Calculations on water-solvated Si(OH)3-NHSi(CH3)3 (before any attack on the bond shown by the dash) with ωB97M-V/SMD//B3LYP-D4 yield a Si-N Wiberg bond order (bond to the leaving group) of 0.82, a central Si atomic charge (IAO) of 1.90 e, an intrinsic atomic orbital (IAO) charge of the departing nitrogen of -1.20 e, a highest occupied MO energy of -9.479 eV and a LUMO energy (may be a diffuse state) of 0.678 eV. With ωB97M-V/SMD//B3LYP-D4, we obtain for the second intermediate in the aqueous cleavage of the Si-N bond of Si(OH)2-NH in the ring Si(OH)2NH(SiH2NH)2 (a cluster model of silicon nitride) by water (helped by H3PO4) (3 further explicit waters, etchant at 1 mol/L, associative path; at this point: adduct) a Si-N Wiberg bond order (bond to the leaving group) of 0.74, a central Si atomic charge (IAO) of 1.80 e and an intrinsic atomic orbital (IAO) charge of the departing nitrogen of -1.20 e. Calculations on the first intermediate in the aqueous cleavage of the Si-N bond of Si(OSi(OH)3)(OH)2-NHSiH3 (a cluster model of nitride with silica on it) by water (3 further explicit waters, in pure water, associative path; at this point: adduct) with ωB97M-V/SMD//B3LYP-D4 yield a Si-N Wiberg bond order (bond to the leaving group) of 0.44, a central Si atomic charge (IAO) of 1.87 e and an intrinsic atomic orbital (IAO) charge of the departing nitrogen of -0.93 e. With ωB97M-V/SMD//B3LYP-D4, we obtain for the fourth intermediate in the aqueous cleavage of the Si-N bond of Si(NH2)2F-NHSiH3 (a cluster model of silicon nitride) by HF (3 further explicit waters, etchant at 1 mol/L, associative path; at this point: adduct) a Si-N Wiberg bond order (bond to the leaving group) of 0.46, a central Si atomic charge (IAO) of 1.86 e, an intrinsic atomic orbital (IAO) charge of the departing nitrogen of -0.97 e and a Wiberg bond order (WBO) of the new silicon–oxygen bond of 0.65. With ωB97M-V/SMD//B3LYP-D4, we obtain for TS2 of Si-N scission by H2SO4(aq) (silicon nitride modeled as the cluster Si(OH)3-NHSiH3) (3 further explicit waters, etchant at 1 mol/L, its parts already together, associative path; at this point: Si-N breaks) a Si-N Wiberg bond order (bond to the leaving group) of 0.16, a central Si atomic charge (IAO) of 1.90 e and an intrinsic atomic orbital (IAO) charge of the departing nitrogen of -0.99 e. With ωB97M-V/SMD//B3LYP-D4, we obtain for the fourth transition state in the aqueous cleavage of the Si-N bond of Si(NHSiH3)2(NH2)-NH2 (a cluster model of silicon nitride) by water (helped by H2PO4⁻) (3 further explicit waters, etchant at 1 mol/L, associative path; at this point: H transfer) a Si-N Wiberg bond order (bond to the leaving group) of 0.43, a central Si atomic charge (IAO) of 1.70 e and an intrinsic atomic orbital (IAO) charge of the departing nitrogen of -0.75 e. Calculations on the seventh transition state in the aqueous cleavage of the Si-N bond of Si(NH2)3-NHSi(OH)3 (a cluster model of silicon nitride) by water (helped by H3PO4) (3 further explicit waters, etchant at 1 mol/L, associative path; at this point: H transfer) with ωB97M-V/SMD//B3LYP-D4 yield a Si-N Wiberg bond order (bond to the leaving group) of 0.79, a central Si atomic charge (IAO) of 1.76 e and an intrinsic atomic orbital (IAO) charge of the departing nitrogen of -1.20 e. With ωB97M-V/SMD//B3LYP-D4, we obtain for the second transition state in the aqueous cleavage of the Si-N bond of Si(NH2)2(OH)-NHSiH3 (a cluster model of silicon nitride) by water (3 further explicit waters, in pure water, associative path; at this point: 2 H transfers) a Si-N Wiberg bond order (bond to the leaving group) of 0.72, a central Si atomic charge (IAO) of 1.74 e and an intrinsic atomic orbital (IAO) charge of the departing nitrogen of -1.19 e.